Crystal & Space group & Functional & Mean distance d$_{avg}$ of the 10 nearest atoms from the Ca site [Å] \\
\hline
CaLaAgSe$_{3}$ & P2$_{1}$/m & r²SCAN & 3.313 \\